| formula | space group | theory | ρ [g/cm3] | energy relative to competing phases [meV per atom] | energy of cohesion [eV per atom] |
|---|---|---|---|---|---|
| Ba2SeO5 | Fmm2 | r²SCAN | 5.14 | 27 | 4.67 |